Simulation summary

Compound & Case & Functional & Remark & Isotropic hyperfine parameter A_iso of ¹⁴N [MHz] & ¹⁴N anisotropic hyperfine constant b (A∥ = a + 2b) [MHz] & CQ(¹⁴N) [MHz] & Integrated spin magnetization in the atom's Voronoi volume [electrons] \\
\hline
beta-silicon nitride & C_{Si}-O_{i} associate, charge -1, spin 1/2, about C1 symmetry, nucleus: N with 3 Si at 1.73 to 1.75 Å, 2.75 Å from the atom with the most spin & PBEsol on HSE06 geometries & this charge is never the stable one & 2.52 & 1.85 & -2.12 & 0.032 \\